DFT results

transition-state theory on r²SCAN+rVV10 run on bare Cu(111), reaction [C4H9S]* + CoCp(CO)2 → C5H5* + [C4H9S]Co(CO)2 (CoCp(CO)2 = dicarbonyl(cyclopentadienyl)cobalt) at a full inhibitor layer of butanethiol (bound by BuSH → C4H9S* + ½ H2; 6.1 per nm²), 1.48 nm² cell, gas at 10 Pa (remark: not checked against measurements; an inhibitor lifts off the surface, over an unknown barrier; from a constrained structure, not a true saddle; its electronic state is in doubt; with estimated vibrations) finished: Arrhenius activation energy of the surface reaction starting from the adsorbed state at 250 °C = 3.57 eV, lg(A/s⁻¹) for the forward reaction of the adsorbed reactant, T = 250 °C = 12.6, log10 of the rate constant from the adsorbed state in s⁻¹ at 250 °C = -21.8, log10 of the reaction probability per impingement at T = 250 °C = -36.5
transition-state theory on r²SCAN+rVV10 run on product state of O-H* + Ru(dmpd)2 → O-Ru(dmpd)* + Hdmpd on amorphous Ta2O5 with 4.7 OH per nm², reaction Ru(dmpd)* + H2 → RuH* + Hdmpd, lateral cell area 1.27 nm², under 10 Pa of gas (remark: not checked against measurements; one patch of a glass that a learned potential made; the precursor's own reaction is doubtful; the reference surface relaxed to a lower form; the saddle covers only part of the step; the slab has a lower form) finished: Arrhenius activation energy of the surface reaction starting from the adsorbed state at 250 °C = 0.23 eV, lg(A/s⁻¹) for the forward reaction of the adsorbed reactant, T = 250 °C = 12.5, log10 of the rate constant from the adsorbed state in s⁻¹ at 250 °C = 10.3, log10(k_rev/s⁻¹) at 250 °C = 12.7, log10 of the site-normalized forward reaction rate in s⁻¹ at 250 °C, treating the reaction as irreversible = 3.2
transition-state theory on HSE06-D3(BJ)//r²SCAN+rVV10 run on amorphous HfO2 with 6.7 OH per nm², reaction O-H* + ZrCp(NMe2)3 → O-Zr(C5H5)(NMe2)2* + HNMe2 (ZrCp(NMe2)3 = (cyclopentadienyl)tris(dimethylamido)zirconium) at a full inhibitor layer of (dimethylamino)trimethylsilane (bound by SiMe3(NMe2) + H* → SiC3H9* + C2H7N; 2.5 per nm²), less one molecule per cell,, 1.19 nm² cell, gas at 10 Pa (remark: not checked against measurements; a higher saddle may lie on the way; an unconfirmed saddle; one patch of a glass that a learned potential made; with estimated vibrations) finished: Arrhenius activation energy of the surface reaction starting from the adsorbed state at 250 °C = 0.64 eV, log10 of the rate constant from the adsorbed state in s⁻¹ at 250 °C = 2.9, log10(k_rev/s⁻¹) at 250 °C = 6.9, log10 of the reaction probability per impingement at T = 250 °C = -4.5
transition-state theory on optB88-vdW//r²SCAN+rVV10 run on Ge(100)-(2×1), with one H on each dimer atom, reaction Ge-H* + PH2(tBu) → Ge-PH(tBu)* + H2 (PH2(tBu) = (tert-butyl)phosphine), 1.28 nm² cell, gas at 10 Pa (remark: r2SCAN+rVV10 missed its lab check on sticking probabilities; with estimated vibrations) finished: Arrhenius activation energy of the surface reaction starting from the adsorbed state at 250 °C = 1.69 eV, log10 of the rate constant from the adsorbed state in s⁻¹ at 250 °C = -4.4, log10(k_rev/s⁻¹) at 250 °C = -6.2, log10 of the reaction probability per impingement at T = 250 °C = -17.4